Computed values

r2SCAN molecular dynamics predicts that the recoil ejection of F from the surface of pristine Mo(100) after an uptake of 2.5 F atoms nm⁻² (T = 0 K, cell area A = 0.79 nm², E$_{recoil}$ = 5.9 eV, outward and ⊥ surface, outermost F bound to 2 substrate Mo atoms, single trajectory) (remark: the fragment may still share charge with the slab where its flight was stopped) has a restoring force on the fluorine atom at t = 7.17 fs of 2.73 eV/Å, a restoring force on the fluorine atom at t = 15.37 fs of 2.35 eV/Å, a restoring force on the fluorine atom at t = 23.37 fs of 1.76 eV/Å, a restoring force on the fluorine atom at t = 34.65 fs of 1.13 eV/Å and a restoring force on the fluorine atom at t = 47.72 fs of 0.48 eV/Å.
r2SCAN molecular dynamics predicts that the recoil ejection of F from the surface of aminated monoclinic HfO2(001), with 3.8 bridging NH2 and 3.8 bridging OH per nm², then modified (added HF: 0.9 per nm²) (kick along the outward normal to the F atom, which has 2 F-Hf bonds to the surface and lies 1.60 Å below the highest atom, 1.06 nm² cell at 0 K, one trajectory after a recoil of 10.18 eV) (remark: the fragment may still share charge with the slab where its flight was stopped) has a restoring force on the fluorine atom at t = 42.93 fs of 1.00 eV/Å, a restoring force on the fluorine atom at t = 49.37 fs of 0.85 eV/Å, a restoring force on the fluorine atom at t = 57.42 fs of 0.75 eV/Å, a restoring force on the fluorine atom at t = 65.81 fs of 0.51 eV/Å and a restoring force on the fluorine atom at t = 74.47 fs of 0.46 eV/Å.